First-principles data

Within Serenity (CCSD(T)-in-PBE projector embedding), strained Si(100) (ε = +2%) with (CH3)2AsH adsorbed at a Si–Ge surface dimer is found to have a binding energy for nondissociative adsorption of 1.40 eV, an energy barrier for H migration of 0.759 eV, a dissociative binding energy of 2.77 eV and an energy released on dissociation of 1.36 eV.
(CH3)2PH on a Sn–Si dimer of Si(100) at −3% strain was studied in CCSD(T) embedded in MP2, where its binding energy for nondissociative adsorption equals 1.03 eV, its energy barrier for H migration equals 1.00 eV, its dissociative binding energy equals 2.10 eV and its energy released on dissociation equals 1.07 eV.
Within Serenity (CCSD(T)-in-PBE projector embedding), CH3SH at a Si–Ge heterodimer on +3%-strained Ge(100) is found to have a binding energy for nondissociative adsorption of 0.931 eV, an energy barrier for H migration of 0.114 eV, a dissociative binding energy of 2.85 eV and an energy released on dissociation of 1.92 eV.
Within CCSD(T) embedded in MP2, CH3SH at a Ge dimer site on +3%-strained Ge(100) is found to have a binding energy for nondissociative adsorption of 0.761 eV, an energy barrier for H migration of 0.180 eV, a dissociative binding energy of 2.27 eV and an energy released on dissociation of 1.51 eV.
Within PySCF (PBE0-D3), Si(100) with (CH3)(SiH3)NH adsorbed at a Si–Ge surface dimer is found to have a binding energy for nondissociative adsorption of 1.54 eV, an energy barrier for H migration of 0.741 eV, a dissociative binding energy of 2.56 eV and an energy released on dissociation of 1.02 eV.
Within PySCF (PBE-D3), (CH3)2PH at a Si dimer site on +2%-strained Si(100) is found to have a binding energy for nondissociative adsorption of 1.58 eV, an energy barrier for H migration of 0.545 eV, a dissociative binding energy of 2.51 eV and an energy released on dissociation of 0.930 eV.
Within CCSD(T) embedded in MP2, AsH3 adsorbed on a Ge–Ge dimer of the Si(100) surface under −1% strain is found to have a binding energy for nondissociative adsorption of 0.647 eV, an energy barrier for H migration of 0.571 eV, a dissociative binding energy of 2.35 eV and an energy released on dissociation of 1.71 eV.